Simulation summary

HSE06 gives a (001)-cut slab of Ag8 Au2 Zn1 (≈12-Å-thick layer with the outermost Ag substituted by Mg, indices in the ordered crystal's lattice basis) a work function of 3.6 eV.
r²SCAN predicts that C1 Ga3 N3 Si1 (Pm) has a lattice constant a of 5.141 Å, a lattice constant b of 3.145 Å and a lattice constant c of 5.456 Å.
r²SCAN gives Li1 Po2 Y1 (R-3m) a formation energy of -1.3 eV/atom.
WC gives the neutral barium self-interstitial (Ba_i) in Ba1 Cu3 Pd2 (P6/mmm) (36-atom cell, μ_i = μ_i(pure element)) (remark: doubtful: it includes the strain energy of another functional's geometry) a formation energy of 1.7 eV.
BLYP+D3 predicts that ordered Cd0.75Zn0.25O (Cmmm) has a bulk modulus of 94 GPa.
r²SCAN predicts that Ba1 O8 S2 Zn1 (P-3) has a calculated widest gap near the Fermi level of 6.071 eV and a calculated gap between filled and empty levels of 6.071 eV.
r²SCAN predicts that the (0001) surface of MgPt3Ga3 (R-3) (11.5 Å film) has a mean distance to the nearest neighbour of 2.512 Å, a distance between the film's outermost nuclei of 10.53 Å and a shortest distance between two atoms of 2.468 Å.
PBEsol gives neutral germanium on the molybdenum site (Ge_Mo) (next to 2 V) in Ge2 Mo5 V1 (P-4m2) (32 atoms per supercell) a density of states within about 0.4 eV of the Fermi level of 0.563 states/eV per atom.
HSE06 predicts that a neutral W-on-Cr antisite in Ta4WCr (P4/mmm) (24-atom cell, from the pure elements) (remark: doubtful: it includes the strain energy of another functional's geometry) has a formation energy of -1.0 eV.
TASK gives a sheet of ScTe3 (Cmcm) (1 layer) a density of states within about 0.2 eV of the Fermi level of 0.176 states/eV per atom.
TPSS gives B2 Hg1 O6 Sn1 (R-3) (remark: doubtful: it includes the strain energy of another functional's geometry) a formation energy of -1.8 eV/atom.
LDA gives the (10-10) In1 Pd1 U1 surface (P-62m) (thickness t = 6.2 Å) a density of states within about 0.2 eV of the Fermi level of 3.021 states/eV per atom, a spin polarisation near the Fermi level of 73.08 % and a largest spin moment on one atom of 2.297 μB.
r²SCAN predicts that a hydrogen substitutional on oxygen (H_O) (next to 2 Zr) in O6 Pb2 Ti1 Zr1 (Cm) (substitution level 1/18) (remark: doubtful: two programs disagree under PBEsol) has a net spin moment of the cell of 1 μB.
PET-MAD-S 1.6 (machine-learned potential) gives La4 S2 Sb1 Se1 (Pmmm) an energy of mixing from La4SbSe3 and La4SbS3 in the Pmmm structure of 23.21 meV/atom.
EV93 gives an arsenic substitutional on sulfur (As_S) (site 1 of 5) in Cd1 S5 Se1 Zn5 (Cm) (substitution level 1/15) (remark: doubtful: the moment doesn't fit the electron count, so bands are partly filled on this k-mesh) a net spin moment of the cell of 0.748 μB and a largest spin moment on one atom of 0.213 μB.
HSEsol gives K1 O6 Ru2 Sc1 (Imm2) a calculated band gap of 0.0 eV.
vdW-DF2 predicts that a cadmium substitutional on indium (Cd_In) (site 1 of 5) in Cu11 In9 (P2/m) (substitution level 1/18) (remark: doubtful: it includes the strain energy of another functional's geometry) has a substitution energy of -0.3 eV.
TM gives the neutral antimony self-interstitial (Sb_i) in La2 Mg1 Ni3 Sb4 (P-4m2) (30 atoms per supercell) a density of states within about 0.4 eV of the Fermi level of 0.451 states/eV per atom.
r²SCAN predicts that Ag1 As2 Cu1 O4 (P1) has an electron effective mass of 1.20 m_e.
r²SCAN gives Cd2 S2 Se1 Te3 Zn4 (Cm) an electron effective mass of 0.13 m_e.
LDA gives the (100) surface of SrZnSb2 (I4/mmm) (10.9 Å film) (remark: doubtful: it includes the strain energy of another functional's geometry) a surface energy of 0.8 J/m2.
r²SCAN gives an oxygen substitutional on nitrogen (O_N) (site 6 of 6) in C1 Hf1 N6 Ti6 (R3m) (4.17% O doping) a density of states within about 0.4 eV of the Fermi level of 0.379 states/eV per atom.
HSE06 predicts that S3 Sc4 Sn1 (Cmmm) has a volume of 19 Å³/atom.
r²SCAN predicts that neutral platinum on the lanthanum site (Pt_La) (next to 3 Pt) in Ir1 La8 Pt5 (I-4) (28 atoms per supercell) has a density of states within about 0.4 eV of the Fermi level of 0.722 states/eV per atom.